First-principles data

Calculations on cesium rubidium gallium fluoride (Cs2RbGaF6) (C2/m, No. 12) with WC (remark: doubtful: it includes the strain energy of another functional's geometry) yield an energy of mixing from Rb3GaF6 and Cs3GaF6 in the P-1 structure of -20.68 meV/atom.